AM05 run on AlB2-type ScB2 (space group P6/mmm), K substituting for Sc, 1 in 8 finished: electronic density of states near the Fermi level (within about 0.4 eV) = 0.313 states/eV per atom